Computed values

- CdZnSSe (P3m1), (11-20) surface, 6.2 Å film: PET-OMat-S (machine-learned potential) surface energy 0.30 J/m²
- monoclinic ZrGeSi (001) surface (C2/c), 11.3 Å thick layer: PET-OMat-S (machine-learned potential) surface energy 1.40 J/m²
- hexagonal TaMoC2 (11-20) surface (P-6m2), 5.9 Å thick layer: MACE-MPA-0 (machine-learned potential) surface energy 2.78 J/m²
- VPtNi (Imm2), (100) surface, 5.3 Å film: GGA-PBEsol surface energy 2.77 J/m²
- cubic lithium iodide (001) surface, 14.8 Å thick layer: LAK (remark: doubtful: it includes the strain energy of another functional's geometry) surface energy 0.09 J/m²
- Sr2AuC (Cmcm), (001) surface, 10.0 Å film: MACE-MPA-0 (machine-learned potential) surface energy 0.43 J/m²
- orthorhombic SnGeO4 (100) surface (Pmn2_1), 7.7 Å thick layer: rigid-ion Morse (force field) surface energy 2.36 J/m²
- orthorhombic HfMoP2 (010) surface (Imm2), 6.8 Å thick layer: GGA-PBE surface energy 2.02 J/m²
- tetragonal BaSrO2 (110) surface (P4/mmm), 8.0 Å thick layer: revPBE surface energy 0.43 J/m²
- trigonal InGaP2 (11-20) surface (P3m1), 4.0 Å thick layer: MACE-MPA-0+D3(BJ) (machine-learned potential) surface energy 0.71 J/m²
- orthorhombic zirconium titanate (100) surface (Pmma), 3.9 Å thick layer: SevenNet-l3i5+D3(BJ) (machine-learned potential) surface energy 0.84 J/m²
- orthorhombic SnSi2CGe2 (010) surface (Imm2), 7.7 Å thick layer: GGA-PBEsol surface energy 1.04 J/m²